Computed values

compound  space group  method  result
Cu4MnSi2S7  C2  hybrid DFT (HSE06)  calculated band gap 2.70 eV
monoclinic Pd8Pt2In  C2/m, No. 12  DFT (r2SCAN)  mean Bader basin volume (Pd) 15.1 Å³; mean Bader basin volume (Pt) 16.8 Å³; mean Bader basin volume (In) 14.0 Å³
hexagonal SrCu6Sb4  P-6, No. 174  DFT (r2SCAN)  mean Bader charge (Sr) 1.37 e; mean Bader charge (Cu) -0.04 e; mean Bader charge (Sb) -0.28 e
monoclinic K2NiRh2Se6  C2/m, No. 12  r²SCAN shifted to the HSE06 gap  calculated onset above band gap 0.26 eV; onset of direct absorption at 10 per μm 1.40 eV; direct absorption at 589 nm 23 per μm; efficiency of an ideal solar cell 0.5 μm thick by direct absorption 24.6 %